compound & symmetry & system & theory & remark & result \\
\hline
GaAlBSb3 & P3m1 & - & DFT (PBEsol) & - & computed band gap 0.00 eV \\
NaHZnSiO4 & P212121 & +2.25% biaxial strain in the (100) plane, other dimensions held & HSE06@PBE & - & computed band gap 5.27 eV \\
KMgP & P4/nmm & - & HSE06 hybrid DFT & - & computed band gap 2.64 eV \\
ordered Hf0.25Ti0.75O2 & Immm & +1.5% biaxial strain in the (001) plane & DFT (PBEsol) & without LO-TO splitting & highest zone-center phonon 782 cm-1 \\
ordered CdS0.5Se0.5 & P3m1 & - & PET-OMAD-S+D3(BJ) (machine-learned potential) & - & volume 25.6 Å³/atom \\
TiReS2Te2 & P-6m2 & at 1 GPa & r2SCAN meta-GGA & - & density of states within about 0.2 eV of the Fermi level 0.563 states/eV per atom \\
SnPt2Se6 & - & sheet, +1% biaxial strain in its plane & DFT (PBEsol) & - & energy relative to the unstrained cell 2.116 meV/atom; mean in-plane stress, positive in tension 0.859 N/m \\
GeScSbTe4 & I-4m2 & +0.75% uniaxial strain along [001] & DFT (PBE) & - & lattice constant a 6.022 Å; lattice constant c 12.11 Å; density 5.668 g/cm³; mean distance to the nearest neighbour 2.974 Å; shortest distance from Te to its first shell of neighbours 2.946 Å; longest distance from Te to its first shell of neighbours 3.068 Å \\